Calculated properties

- a Ga dangling bond (backed by three N) near the interface of SiO2 on the polar faces of GaN, 0.7 Å into the GaN from interface 1, the Ga face, (0001), of GaN against SiO2: r²SCAN (remark: one site in one model; one charge is only metastable; the same calculation in HSE06 failed its lab check on Si and SiC) thermodynamic charge-state transition energy (0/-1) from the valence band top of GaN 3.07 eV
- V_O defect in the interface region of Al2O3 on GaN(0001), Al2O3/GaN interface #2 (N-polar, (000-1)), 1.1 Å on the amorphous Al2O3 side, bonded to 3 Al: HSE06 (remark: one site in one model; one charge is only metastable; the glass itself may hold the carrier; the defect moves or rebonds away from this site; this method missed its lab check) thermodynamic charge-state transition energy (0/-1) from the valence band top of GaN 3.77 eV, E_CBM(GaN) − ε(0/-1) -0.56 eV, defect level (0/-1) above E_V of a-Al2O3 5.10 eV, E_c − E(0/-1), amorphous Al2O3 0.34 eV
- •Ga≡N3 defect near the interface of Si3N4 on polar-face GaN, 0.6 Å deep in GaN, interface 1, Ga-face (0001) GaN/Si3N4: TASK (remark: one site in one model; a metastable level in HSE06; the same calculation in HSE06 failed its lab check on Si and SiC) thermodynamic charge-state transition energy (+1/0) from the valence band top of GaN 2.13 eV